α-AlF3(01-12) with one added AlF3 unit, reaction Al* + 3 F* + 2 NMe3(g) → AlF3(NMe3)2(g) at the added Al atom (originally bonded to 5 F), 1.92 nm² cell
functional: r2SCAN+rVV10
remark: not checked against measurements
overall reaction energy, normalised to the number of atoms removed: 0.30 eV

bulk solid phase of HfF₄ in C2/c, etch reaction HfF4(s) + 3 HCOOH(g) → HfF(HCOO)3(g) + 3 HF(g)
functional: ωB97M-V//r2SCAN+rVV10
remark: only r2SCAN+rVV10 has a lab check's verdict
overall reaction energy, normalised to the number of atoms removed: 3.07 eV